Calculated properties

We ran HSE06 hybrid DFT on PtAl2BaSi [I4mm] and found that its calculated band gap is 0.00 eV. When Ca2Pd2Zn [Immm] is calculated with rev-vdW-DF2, the DOS within ~0.2 eV of EF is 0.395 states/eV per atom. We ran MS2 on half-Heusler RhZrSb (constrained to the NbRhSb lattice) and found that its calculated minimum vertical band gap is 2.253 eV. When ordered Ta2.5Nb0.5Si [P-4m2] is calculated with DFT (PBEsol) (remark: doubtful: the cell and its end members may not have kept one structure), the mixing enthalpy with respect to Pm-3n Nb3Si and Pm-3n Ta3Si is 0.158 meV atom⁻¹. We ran r²SCAN+SOC on Al4YSr [F-43m] (-1% (110) biaxial strain) and found that its DOS within ~0.2 eV of EF is 0.538 states/eV per atom, its E_strain is 1.971 meV atom⁻¹ and its half-trace of the in-plane stress tensor (compression negative) is -1.544 GPa. When CuAgBa2 [R3m] is calculated with MACE-MPA-0 (machine-learned potential), the heat of formation is -0.14 eV atom⁻¹. We ran r²SCAN+D3(BJ) on orthorhombic CuGeO3 (remark: not the ground state) and found that its largest O–ligand distance in the first coordination shell is 1.933 Å. When ErOF [P4/nmm] is calculated with DFT (PBEsol), the highest spin moment of any atom is 2.861 μB.